| Compound | Case | Theory | ²⁷Al quadrupolar coupling constant [MHz] | N↑ − N↓ in the atom's Voronoi cell [electrons] |
|---|---|---|---|---|
| corundum (alumina) | vacancy-lanthanum pair (V(O)–La(Al)), charge +1, spin 1/2, about C1 symmetry, nucleus: Al with 5 O at 1.74 to 1.98 Å, 3.86 Å from the atom with the most spin | PBEsol on HSE06 geometries | 6.13 | 0.067 |
| aluminum nitride | substitutional manganese impurity at the aluminum site, charge +2, spin 1, about C3v symmetry, nucleus: Al with 4 N at 1.89 Å, 5.02 Å from the atom with the most spin | DD-PBE0 on HSE06 geometries | -0.16 | 0.000 |